At the HSE06@PBE level, a sheet of InGaSe2 (P63mc) (4 layers) shows a calculated min. direct gap of 1.286 eV. According to LDA, a 2D sheet of 1T-tantalum(IV) sulfide (number of layers: 2) has a mean density of states in a window of roughly ±0.2 eV centred on E_F of 0.493 states/eV per atom. According to r2SCAN+D3(BJ), NaScZn4N4 (No. 10) (remark: without LO-TO splitting) has a highest Γ-point phonon frequency of 610 cm⁻¹. According to PET-MAD-S 1.6 (machine-learned potential), the (010) surface of Pb5S3Se2 (Immm) (12.2 Å film) has an E_surf of 0.16 J m-2. At the BLYP level, Li2NbBiO6 (No. 148) (remark: doubtful: it includes the strain energy of another functional's geometry) shows a ΔH_f of -1.87 eV/atom. According to optB88-vdW, CdSnAsP (Cc) has an atomic volume of 28.2 Å^3/atom. According to LDA, a 2D sheet of BiAsSeTe2 (remark: doubtful) has an electron affinity of 4.90 eV. According to PBE, ordered In0.4Ga0.4Al0.2Sb0.4As0.6 (No. 8) has a ΔH_f of -0.24 eV/atom. According to LAK, Pt4Ag4MgPb3 (No. 25) (remark: doubtful: it includes the strain energy of another functional's geometry) has a ΔH_mix relative to PtAgPb (Imma) and PtAgMg (Imma) of 12.71 meV atom⁻¹. At the PET-OMAD-S (machine-learned potential) level, VNiF (No. 160) shows a Hill-averaged shear modulus G_H of 69.53 GPa, a VRH Young's modulus of 184.4 GPa, an elastic constant C11 of 272.5 GPa, an elastic constant C12 of 135.3 GPa, an elastic constant C13 of 125.8 GPa and an elastic constant C33 of 269.7 GPa. According to PBE, a neutral vacancy on the titanium sublattice (V(Ti)) (next to 4 C and 2 N) in Ti4CN3 (No. 123) (cell size N_atoms = 32) has a mean density of states in a window of roughly ±0.4 eV centred on E_F of 0.308 states/eV per atom. According to PBE, cadmium at the antimony position (Cd(Sb)) in a sheet of ScGe2SbSe5 (site fraction 1/4) has an a of 3.955 Å, a height difference Δz between the highest and lowest atoms of 13.32 Å, a mean distance between the dopant and its 6 nearest neighbours of 2.892 Å and a relative change in area per atom of -1.464 %. According to HSE06, a Ge2BiSbTe5(010) slab (No. 8) (t_film = 12.1 Å) has an ionization potential of 4.92 eV. According to PBE, a neutral Y vacancy (site 1 of 2) in YSc2AlN4 (P2) (32-atom cell) has a mean radial displacement of the defect's first coordination shell (positive outward) of 0.094 Å and a greatest distance moved by any host atom of 0.228 Å. At the PBE+D3(BJ) level, iron at the gallium position (Fe(Ga)) (site 7 of 8) in ordered GaSe0.625S0.375 (No. 156) (site fraction 1/24) shows an energy of substitution of 1.91 eV. At the HSE06@PBE level, an InAl2P3(11-20) slab (No. 156) (t_film = 7.9 Å) shows a calculated band-gap energy of 2.08 eV. According to PET-MAD-S 1.6 (machine-learned potential), the (11-20) surface of Mg3ZnSe4 (R-3m) (7.6 Å film) has an E_surf of 0.63 J m-2. At the LDA level, a CuPt-ordered Ga0.5Al0.5As(11-20) slab (No. 160) (t_film = 4.0 Å) (remark: doubtful: it includes the strain energy of another functional's geometry) shows an E_surf of 0.74 J m-2. At the HSEsol level, a neutral Li-on-Ta antisite in Li2TaNbO6 (R3) (40-atom cell) shows a calculated HOMO-LUMO energy gap ΔE_HL of 0.000 eV, a net spin magnetization integrated over the cell of 4 μ_B and a maximum spin magnetic moment on a single atom of 0.960 μ_B. According to SevenNet-l3i5 (machine-learned potential), PbAlGaO4 (Cc) has a shear sound speed (polycrystalline) of 2.386 km s⁻¹ and a Θ_D (elastic) of 318.7 K. According to revPBE, a (100)-oriented surface of NbAs2 (niobium diarsenide) (No. 12) (t_film = 12.2 Å) has a WF of 4.38 eV. According to LDA, a neutral Ge-on-Si antisite (next to 2 C) in Si3CGe2 (I-4m2) (30-atom cell, from the pure elements) has an E_f of 0.31 eV. According to PBEsol, a neutral vacancy on the zirconium sublattice (V(Zr)) in ordered Hf0.5Zr0.5O2 (No. 11) (cell size N_atoms = 24) has a mean radial displacement of the defect's first coordination shell (positive outward) of 0.184 Å and a greatest distance moved by any host atom of 0.475 Å. At the PBEsol level, an InGa2As3(110) slab (No. 36) (t_film = 8.0 Å) shows an E_surf of 0.52 J m-2.